GGA-PBE run on Si5Sn3 in #6, boron replacing silicon (BSi) (site 10 of 10), 5% B doping finished: theoretical energy gap between occupied and unoccupied states = 0.000 eV
WC run on TiPd2Zn in P4/mmm finished: average DOS within approximately ±0.4 eV of the Fermi level = 0.851 states/eV per atom